First-principles data

According to GGA-PBEsol, InN3Sc2 (space group C2/c) has an E_form of -1.29 eV/atom.
According to PET-OMAD-S (machine-learned potential), PbSeSnTe (space group Pm) (remark: doubtful: it includes the strain energy of another functional's geometry) has an E_form of -0.39 eV/atom.